Calculated properties

Calculations on YLi$_{2}$KI$_{6}$ [R3] with r²SCAN+rVV10 yield a heat of formation of -1.50 eV per atom. With r2SCAN meta-GGA, we obtain for a (11-1) slab of V$_{4}$Ni$_{2}$O$_{9}$ [Cc] a surface energy σ of 1.32 J/m². With r2SCAN meta-GGA, we obtain for a (011) slab of Fe$_{11}$MoSm [Imm2] a surface energy σ of 2.03 J/m². With r²SCAN+DMFT at 600 K with a fixed double counting, we obtain for SnZnTi$_{6}$ [P-6m2] (double counting: fixed, bands: r2scan, kelvin: 600) a percentage of magnetic-ion-derived states at the poorer edge of the DMFT gap E$_{g}$, reported as 0 if E$_{g}$ is zero or set by a wide band of 0.00 %. Calculations on a (10-14) slab of NiTh$_{2}$P$_{2}$ [P6$_{3}$/mmc] (spin polarization neglected) with r2SCAN meta-GGA yield a surface energy σ of 1.47 J/m². With r2SCAN meta-GGA, we obtain for Ga$_{4}$Ba$_{3}$ [Immm] (element: Ga) a Ga EFG V$_{zz}$ of -4.64 10²¹ V/m², a η$_{Q}$(Ga) of 0.07, a C$_{Q}$(⁶⁹Ga) of 19.19 MHz and a NQR frequency ν$_{NQR}$ of gallium-69 of 9.60 MHz. Calculations on a (100) slab of spinel magnesium thiochromite with r²SCAN+rVV10 yield a surface energy σ of 1.00 J/m². With r2SCAN meta-GGA, we obtain for CuCa$_{2}$Ge$_{2}$ [C2/m] a shear modulus μ of 44 GPa and an E of 107 GPa. With r²SCAN+U, we obtain for monoclinic Rb$_{2}$Mn(HPO$_{4}$)(H$_{2}$PO$_{4}$)F$_{2}$ [P2$_{1}$] a B$_{0}$ of 30 GPa. With r2SCAN meta-GGA, we obtain for SnP$_{2}$Se$_{6}$ [R3] a ρ$_{calc}$ of 4.36 g/cm³, a decomposition energy (negative if stable) of -46 meV per atom and an E$_{coh}$ of 3.04 eV per atom. With derived from r²SCAN and from the RPA on formation and cohesion (on r²SCAN's orbitals), we obtain for Ti$_{6}$O$_{2}$N [P-31m] a RPA–DFT formation energy discrepancy of 0.097 eV per atom. With r2SCAN meta-GGA, we obtain for B2 LaMg [Pm-3m] a B$_{0}$ of 34 GPa. Calculations on the (101) surface of ZnGaAlS4 [I-4] with r2SCAN meta-GGA yield a surface energy σ of 0.73 J/m². Calculations on a (011) slab of Pb$_{2}$Na$_{13}$ [P-1] with r2SCAN meta-GGA yield a surface energy σ of 0.25 J/m². Calculations on LaBiOS2 [P21/m] with r²SCAN+rVV10 yield a heat of formation of -1.98 eV per atom. With a photovoltaic cell's simulation (drift-diffusion, with G0W0's gap and AMSET on r²SCAN's bands), we obtain for BeCd$_{4}$Te$_{5}$ [I-4] (light: 638, lifetime: 1, gap: G0W0, bands: semilocal) a power conversion efficiency under 638 nm laser illumination of 0.00 %. With r2SCAN meta-GGA, we obtain for Hf3Ge2 [P4/mbm] a heat of formation of -0.76 eV per atom. With r²SCAN+rVV10, we obtain for the (101) surface of AuInI4 [P21/m] a surface energy σ of 0.16 J/m². Calculations on MgZnSe2 [I-42d] with r2SCAN meta-GGA yield a heat of formation of -1.15 eV per atom. With r2SCAN meta-GGA, we obtain for TlCo$_{6}$La$_{12}$ [Im-3] (remark: the magnetic order is undecided) a net spin moment of 0.04 μB/atom. With r²SCAN+rVV10, we obtain for Pb4SnTe5 [R-3m] a B$_{0}$ of 45 GPa. Calculations on IrBiSr$_{2}$O$_{6}$ [R-3] with r2SCAN meta-GGA yield a shear modulus μ of 39 GPa and an E of 107 GPa. With r2SCAN meta-GGA, we obtain for copper manganite [I4$_{1}$/amd] a site magnetic moment (max.) of 2.98 μ_B, a saturation magnetisation μ_0M_s of 0.00 T, a spin polarization ratio at the Fermi energy (absolute value) of 0.00 % and an energy of the lowest non-ferromagnetic order relative to the ferromagnetic state of -8 meV per magnetic atom. Calculations on RbNa2P [Pmmn] with r²SCAN+rVV10 yield an atomic volume of 29.3 A^3/atom. Calculations on GaPd$_{2}$CeSi [P4/nmm] with r2SCAN meta-GGA (remark: the magnetic order is undecided) yield a site magnetic moment (max.) of 0.90 μ_B, a saturation magnetisation μ_0M_s of 0.00 T, a spin polarization ratio at the Fermi energy (absolute value) of 0.00 % and an energy of the lowest non-ferromagnetic order relative to the ferromagnetic state of -4 meV per magnetic atom. With r²SCAN+rVV10, we obtain for Sc2GeTe4 [R-3m] an atomic volume of 29.1 A^3/atom. Calculations on vacancy-ordered double perovskite cesium hexabromotellurate(IV) with r²SCAN+rVV10 yield a net spin moment of 0.00 μB/atom. With r2SCAN meta-GGA, we obtain for a (332) slab of GaNiTa$_{4}$ [P4/mcc] (spin polarization neglected) a work function of 4.42 eV. With r2SCAN meta-GGA, we obtain for the (10-1) surface of MgSb2(PO4)2(OH)2 [P1] a surface energy σ of 0.44 J/m². Calculations on a (105) slab of Co$_{2}$YB$_{2}$ [I4/mmm] (spin polarization neglected) with r2SCAN meta-GGA yield a surface energy σ of 2.30 J/m². Calculations on a (100) slab of NiFe$_{4}$ [I4/m] with r2SCAN meta-GGA yield a work function of 4.10 eV. With r²SCAN+rVV10, we obtain for a (111) slab of Hf$_{3}$Li$_{5}$Se$_{8}$ [P4$_{3}$32] a surface energy σ of 0.75 J/m².